Computed values

According to r2SCAN-L, magnesium copper zinc oxide (MgCu₂ZnO₄) in Pmm2, #25 (Pmm2 atomic arrangement with 67% mixed pairs) (remark: doubtful: it includes the strain energy of another functional's geometry) has an energy relative to the Pmm2 order with 100% unlike pairs of 32.07 meV/atom.